Simulation summary

Compound, Space group, System, Functional, Remark, Result
S-site N2 substitutional in a freestanding trigonal-prismatic (2H) MoS2 monolayer, -, -, r2SCAN+rVV10 + spin-orbit coupling, the same atoms are lower as another defect; such values missed their lab check, transition level ε(0/1+) measured from the VBM 0.07 eV; transition level ε(0/1+) measured down from the CBM 1.66 eV; position of the +1/0 defect transition level relative to E_vac -6.05 eV; transition level ε(1-/0) measured from the VBM 1.80 eV; transition level ε(1-/0) measured down from the CBM -0.07 eV; position of the 0/-1 defect transition level relative to E_vac -4.32 eV
ordered Hf0.5Zr0.5O2, "P21, no. 4", "C interstitial, chemically ordered alloy", DFT-HSE06, a lower state may be missing; the host's gap may be too narrow; this method missed its lab check, transition level ε(2+/4+) measured from the VBM 2.75 eV; transition level ε(2+/4+) measured down from the CBM 2.99 eV; transition level ε(2-/1-) measured from the VBM 3.83 eV; transition level ε(2-/1-) measured down from the CBM 1.91 eV
Zn on Sn's site in free-standing monolayer 1T-SnSe2, -, -, DFT-HSE06, depends on the cell's size; the same atoms are lower as another defect; such values missed their lab check, transition level ε(0/1+) measured from the VBM 0.81 eV; transition level ε(0/1+) measured down from the CBM 0.72 eV; position of the +1/0 defect transition level relative to E_vac -5.77 eV
Se_Ga in free-standing monolayer GaSe, -, -, DFT-HSE06, such values missed their lab check, transition level ε(2-/1-) measured from the VBM 2.89 eV; transition level ε(2-/1-) measured down from the CBM -0.04 eV; position of the -1/-2 defect transition level relative to E_vac -3.42 eV
4H-carborundum, -, "Co incorporated on the C sublattice, 2a site, CN = 4 (Si), d_avg = 1.89 Å", r2SCAN with HSE06 band edges, less sure for a partly filled d or f shell; a charge may not be stable; the host's gap may be too narrow; this method missed its lab check, transition level ε(0/1+) measured from the VBM 2.38 eV; transition level ε(0/1+) measured down from the CBM 0.76 eV; transition level ε(1-/0) measured from the VBM 2.60 eV; transition level ε(1-/0) measured down from the CBM 0.54 eV
wurtzite ZnO, P63mc, Ir on Zn's site, G0W0@r2SCAN + r2SCAN relaxation energies, "spin-orbit coupling matters here, and is left out; less sure for a partly filled d or f shell; an unsure finite-size correction; the host's gap may be too narrow; not converged with the cell's size; not checked against measurements", transition level ε(2+/3+) measured from the VBM 0.77 eV
monoclinic gallium sesquioxide, -, "O vacancy neighboring Li incorporated on the Ga sublattice, lowest-energy configuration for each charge state", DD-r2SCAN, not checked against measurements, transition level ε(0/1+) measured from the VBM 1.73 eV; ∂(ε(+1/0) − E_VBM)/∂P -10 meV/GPa; pressure derivative of the (+1/0) level depth below the conduction-band minimum 55 meV/GPa
indium gallium zinc oxide, "P2/m, no. 10", "O vacancy neighboring Sn incorporated on the Ga sublattice, ordered cations, at the O site with nearest neighbours 2 Ga + 2 Zn (d_avg = 1.99 Å), spin moment 1 μB in the +2 charge state and 0 μB in the +1 charge state", DFT-r2SCAN, one charge is never the lowest (negative U); the pair isn't bound at some charges; this method missed its lab check, transition level ε(1+/2+) measured from the VBM 0.13 eV; transition level ε(1+/2+) measured down from the CBM 1.66 eV
O at an interstitial site in amorphous Ga-Zn oxide (Ga:Zn = 1:1 at. ratio), -, "at a site where it rests at charge 0 as a peroxide ion, with O bonded to Ga at 1.98 Å, Zn at 2.15 Å, and O bonded to Ga at 1.92 Å, Zn at 1.98 Å, Zn at 2.15 Å", DFT-HSE06, "a learned potential made the glass; not checked against measurements, and a related check on crystals missed; one site in one model", transition level ε(2-/0) measured from the VBM 1.65 eV
Al7BN8, "Cm, no. 8", "vanadium incorporated on the Al sublattice, chemically ordered alloy, 4b site, 4 N neighbors, mean bond length 1.90 Å", r2SCAN with HSE06 band edges, less sure for a partly filled d or f shell; the host's gap may be too narrow; this method missed its lab check, transition level ε(1+/2+) measured from the VBM 2.28 eV; transition level ε(1+/2+) measured down from the CBM 2.80 eV; transition level ε(0/1+) measured from the VBM 2.59 eV; transition level ε(0/1+) measured down from the CBM 2.49 eV; transition level ε(1-/0) measured from the VBM 4.21 eV; transition level ε(1-/0) measured down from the CBM 0.88 eV
β-trisilicon tetranitride, "P63/m, no. 176", "O interstitial neighboring the H interstitial, overall spin moment 1 μB when the defect charge is 0, 0 μB when it is -1, metastable arrangement when it is -1", HISS, one charge is never the lowest (negative U); this method missed its lab check, transition level ε(1-/0) measured from the VBM 1.74 eV; transition level ε(1-/0) measured down from the CBM 4.88 eV
trigonal Te, P3121, interstitial F, r2SCAN+rVV10 with HSE06 band edges, "an unsure finite-size correction; a lower state may be missing; spin-orbit coupling matters here, and is left out; this method missed its lab check", transition level ε(1-/1+) measured from the VBM 0.34 eV; transition level ε(1-/1+) measured down from the CBM 0.27 eV
ferroelectric lithium metaniobate, "R3c, no. 161", Mo incorporated on the Nb sublattice, DD-RSH-CAM, less sure for a partly filled d or f shell; a charge may not be stable, transition level ε(0/1+) measured from the VBM 4.04 eV; transition level ε(0/1+) measured down from the CBM 2.26 eV; transition level ε(1-/0) measured from the VBM 4.27 eV; transition level ε(1-/0) measured down from the CBM 2.02 eV; transition level ε(2-/1-) measured from the VBM 4.49 eV; transition level ε(2-/1-) measured down from the CBM 1.80 eV
Mo_Se in free-standing monolayer 2H-WSe2, -, -, dielectric-dependent range-separated hybrid r2SCAN, such values missed their lab check, transition level ε(0/1+) measured from the VBM 0.61 eV; transition level ε(0/1+) measured down from the CBM 1.97 eV; position of the +1/0 defect transition level relative to E_vac -5.16 eV; transition level ε(1-/0) measured from the VBM 1.72 eV; transition level ε(1-/0) measured down from the CBM 0.86 eV; position of the 0/-1 defect transition level relative to E_vac -4.05 eV
substitutional defect Nb_Pt in an unsupported 1T-PtSe2 sheet one monolayer thick, -, -, r2SCAN+rVV10, such values missed their lab check, transition level ε(0/1+) measured from the VBM 0.65 eV; transition level ε(0/1+) measured down from the CBM 0.92 eV; position of the +1/0 defect transition level relative to E_vac -5.30 eV; transition level ε(1-/0) measured from the VBM 1.70 eV; transition level ε(1-/0) measured down from the CBM -0.13 eV; position of the 0/-1 defect transition level relative to E_vac -4.25 eV
adatom of S on free-standing monolayer WS2 (2H) under 2% biaxial compression, -, -, rev-vdW-DF2, such values missed their lab check, transition level ε(1-/0) measured from the VBM 2.11 eV; transition level ε(1-/0) measured down from the CBM -0.24 eV; position of the 0/-1 defect transition level relative to E_vac -3.73 eV
ordered Ga0.125Al0.875N, "Cm, no. 8", "Fe interstitial, chemically ordered alloy", DFT-HSE06, a lower state may be missing; less sure for a partly filled d or f shell; the host's gap may be too narrow; this method missed its lab check, transition level ε(1+/2+) measured from the VBM 1.95 eV; transition level ε(1+/2+) measured down from the CBM 3.27 eV; transition level ε(0/1+) measured from the VBM 3.99 eV; transition level ε(0/1+) measured down from the CBM 1.24 eV
hafnium(IV) oxide, "Pca21, no. 29", "N incorporated on the O sublattice, site 4a, local environment Hf: 3, O: 1, mean bond length at the site 2.21 Å", r2SCAN with HSE06 band edges, the host's gap may be too narrow; this method missed its lab check, transition level ε(1-/0) measured from the VBM 2.32 eV; transition level ε(1-/0) measured down from the CBM 3.76 eV
CuAu-I ordered InGaAs2, P-4m2, "Nb on Ga's site, net spin 1 μB at charge +1 and 2 μB at charge 0", HISS, this method missed its lab check, transition level ε(0/1+) measured from the VBM 0.35 eV; transition level ε(0/1+) measured down from the CBM 0.60 eV
ordered Ge0.25Si0.75, "P-4m2, no. 115", "Au incorporated on the Si sublattice, ordered alloy, Wyckoff 2g, site coordination 2 Si + 2 Ge, d_avg = 2.38 Å", r2SCAN with HSE06 band edges, "spin-orbit coupling matters here, and is left out; less sure for a partly filled d or f shell; this method missed its lab check", transition level ε(0/1+) measured from the VBM 0.28 eV; transition level ε(0/1+) measured down from the CBM 0.64 eV; transition level ε(1-/0) measured from the VBM 0.65 eV; transition level ε(1-/0) measured down from the CBM 0.27 eV
zinc-blende AlP, F-43m, Ti on Al's site, r2SCAN with HSE06 band edges, less sure for a partly filled d or f shell; this method missed its lab check, transition level ε(0/1+) measured from the VBM 1.32 eV; transition level ε(0/1+) measured down from the CBM 0.96 eV
an adatom of Cl on free-standing monolayer GaS, -, -, dielectric-dependent range-separated hybrid r2SCAN, such values missed their lab check, transition level ε(0/1+) measured from the VBM 1.86 eV; transition level ε(0/1+) measured down from the CBM 2.43 eV; position of the +1/0 defect transition level relative to E_vac -5.47 eV; transition level ε(1-/0) measured from the VBM 2.54 eV; transition level ε(1-/0) measured down from the CBM 1.75 eV; position of the 0/-1 defect transition level relative to E_vac -4.80 eV
α-quartz SiO2, P3221, "Te on O's site, net spin 1 μB at charge +1 and 0 μB at charge 0", DD-r2SCAN, -, transition level ε(0/1+) measured from the VBM 4.49 eV; transition level ε(0/1+) measured down from the CBM 6.09 eV
Ge_Sn in free-standing monolayer SnO, -, -, DFT-HSE06, one charge is never the lowest in HSE06 (negative U); an unsure charge correction; such values missed their lab check, transition level ε(1+/2+) measured from the VBM 0.95 eV; transition level ε(1+/2+) measured down from the CBM 3.04 eV; position of the +2/+1 defect transition level relative to E_vac -5.15 eV
chromium atom replacing molybdenum next to a missing tellurium atom in a free-standing 2H-MoTe2 monolayer, -, -, r2SCAN+rVV10, such values missed their lab check, transition level ε(0/1+) measured from the VBM 0.12 eV; transition level ε(0/1+) measured down from the CBM 1.06 eV; position of the +1/0 defect transition level relative to E_vac -4.96 eV; transition level ε(1-/0) measured from the VBM 0.83 eV; transition level ε(1-/0) measured down from the CBM 0.34 eV; position of the 0/-1 defect transition level relative to E_vac -4.24 eV
wurtzite AlN, P63mc, "Si on Al's site next to a vacancy of N, in its lowest form at each charge", DFT-HSE06, not checked against measurements, transition level ε(1-/0) measured from the VBM 4.76 eV; ∂(ε(0/-1) − E_VBM)/∂P 8 meV/GPa; pressure derivative of the (0/-1) level depth below the conduction-band minimum 35 meV/GPa
t-zirconium(IV) oxide, -, Fe interstitial, r2SCAN with HSE06 band edges, a lower state may be missing; less sure for a partly filled d or f shell; the host's gap may be too narrow, transition level ε(3+/4+) measured from the VBM 1.94 eV; transition level ε(3+/4+) measured down from the CBM 3.77 eV; transition level ε(2+/3+) measured from the VBM 2.64 eV; transition level ε(2+/3+) measured down from the CBM 3.07 eV; transition level ε(1+/2+) measured from the VBM 3.12 eV; transition level ε(1+/2+) measured down from the CBM 2.59 eV
Ti_ad on free-standing ML β-As, -, -, dielectric-dependent range-separated hybrid r2SCAN, depends on the cell's size; such values missed their lab check, transition level ε(0/1+) measured from the VBM 0.81 eV; transition level ε(0/1+) measured down from the CBM 2.28 eV; position of the +1/0 defect transition level relative to E_vac -5.49 eV
FeSi-type ruthenium monosilicide, "P213, no. 198", F interstitial, DFT-HSE06, "an unsure finite-size correction; a level near a band edge may be too shallow; a lower state may be missing; spin-orbit coupling matters here, and is left out; a less sure level; this method missed its lab check", transition level ε(0/1+) measured from the VBM 0.34 eV; transition level ε(0/1+) measured down from the CBM 0.41 eV
substitutional nitrogen impurity (N_O) in amorphous In-Ga-Zn-O of composition In:Ga:Zn = 4:1:1, -, "O site, d(O–In) = 2.14, 2.18, 2.24, 2.40 Å in the pristine structure", DFT-HSE06, "a learned potential made the glass; not checked against measurements, and a related check on crystals missed; one site in one model", transition level ε(1-/1+) measured from the VBM 1.51 eV
hafnium(IV) silicate, "I41/amd, no. 141", B incorporated on the O sublattice, DFT-HSE06, an unsure finite-size correction; the host's gap may be too narrow, transition level ε(3+/5+) measured from the VBM 2.75 eV; transition level ε(3+/5+) measured down from the CBM 4.46 eV
single In impurity atom in glassy SiO2 with 1 OH group to 6 Si, -, averaged over the lowest-energy site in each cell, PBEsol on r2SCAN geometries, not checked against measurements; the glass is a bond-switching model, transition level ε(1+/3+) measured from the VBM 0.02 eV; transition level ε(0/1+) measured from the VBM 4.90 eV